With HSE06, we obtain for an O vacancy near the interface of SiO2 on 4H-SiC(11-20) (2.0 Å into the amorphous SiO2 from interface 1, at a site bonded to 2 Si, Fermi level at the VBM of 4H-SiC, against O2 molecules) (remark: one site in one model; not checked against measurements) a formation energy, charge state +2 of 5.40 eV, a formation energy, charge state +1 of 5.47 eV and a formation energy, charge state 0 of 5.43 eV.
Calculations on anatase TiO2 with 3 Ga for Ti and 1 interstitial Ga in 12 formula units (lowest arrangement found, stress-free, space group P1, the ideal anatase cell's axes a ≤ b, single domain at 0 K and fixed strain) with r²SCAN+rVV10 with PBEsol's Born charges and ε∞ (remark: this method missed its lab check) yield an average static dielectric constant of 36.9, a static κ along the a axis of 47.9, a static κ along the b axis of 40.6 and a c-axis static κ of 22.4.
Calculations on an O atom (bonded to 3 In; 3.49 Å from the defect) at interstitial H (charge -1; as H on metal; nearest metals In at 1.9 Å, In at 2.1 Å, In at 2.9 Å, In at 3.2 Å and In at 3.7 Å) in amorphous oxide with a metal composition of In:Ga:Zn = 3:1:1 with r2SCAN (remark: not checked against measurements; a learned potential made the glass; usually not the lowest form at this charge; includes a lasting rearrangement of the glass; without the cell's charged background, about 0.2 eV higher per unit of positive charge; with the core hole its sign may differ) yield an initial-state chemical shift of the O 1s binding energy from its mean in the defect-free film of -0.35 eV and an initial-state oxygen 1s core-electron binding energy minus that of the same atom without the defect of -0.07 eV.
Calculations on a F_{O}-H_{i} pair in ordered Hf0.5Zr0.5O2 (Pc) (polar orthorhombic phase, Hf and Zr in alternate (001) planes, charge 0, on the O site with 2 Zr at 2.04 to 2.16 Å and 1 Hf at 2.13 Å, atom: O with 2 Zr at 2.14 to 2.15 Å and 2 Hf at 2.16 to 2.27 Å, 4.3 Å from the defect) with r2SCAN yield a ground-state Bader charge of O of -1.34 e and a change in O Bader charge relative to the perfect crystal of 0.00 e.